{"compound": "amorphous InGaZnO4", "system": "Ga atom (neighbours O at 1.85, 1.85 and 1.87 Å; H at 1.59 Å; nearest metal Ga at 3.03 Å; 1.59 Å from the defect) at an O vacancy holding two H (charge 0; as two H on metals; the missing O was bonded to 1 In and 2 Ga; nearest metals Ga at 2.0 Å, Ga at 2.0 Å, In at 2.4 Å, Zn at 2.9 Å and Zn at 3.0 Å)", "method": "LAK ΔSCF on r²SCAN geometries", "remark": "not checked against measurements; a learned potential made the glass", "core-electron binding energy shift ΔCEBE of Ga 2p from the Ga mean in the defect-free film [eV]": 0.16}